compound  symmetry  system  theory  result
HfB2  P6/mmm  Sc(Hf) center  DFT (r2SCAN)  Sc Bader charge 1.55 e; Sc magnetic moment 0 μB; relaxation volume 0.0 Å³; nearest Sc–B separation 2.50 Å; nearest Sc–Hf separation 3.13 Å
single Sc atom on S-deficient freestanding monolayer 1T-PtS2, one S atom removed from the top surface  -  deposited from above, final relaxed position  r²SCAN+rVV10  net Bader charge of Sc 1.63 e; local magnetic moment on the Sc atom from Hirshfeld partitioning 0.20 μB; total spin moment of the cell 1 μB; minimum Sc–Pt separation 2.46 Å
periclase (MgO)  -  nearest-neighbor V(Mg)–Sc(Mg) pair, charge -1, atom: Sc with 6 O at 2.03 to 2.19 Å, part of the defect  DFT (r2SCAN)  ground-state Bader charge of Sc 2.01 e
cubic Sc2O3  Ia-3  N on O's site next to Zr on Sc's site, charge -2, on the Sc site with 6 O at 2.08 to 2.16 Å, atom: Sc with 5 O at 2.09 to 2.18 Å and 1 N at 2.10 Å, 2.1 Å from the defect  DFT (r2SCAN)  ground-state Bader charge of Sc 2.02 e
NbC  Fm-3m  Sc(Nb) center  DFT (r2SCAN)  Sc Bader charge 1.70 e; Sc magnetic moment 0 μB; relaxation volume 1.2 Å³; nearest Sc–C separation 2.26 Å
Mo3Al  Pm-3n  Sc on Mo's site  DFT (r2SCAN)  Sc Bader charge 1.30 e; Sc magnetic moment 0 μB; relaxation volume 4.6 Å³; nearest Sc–Mo separation 2.52 Å; nearest Sc–Al separation 2.78 Å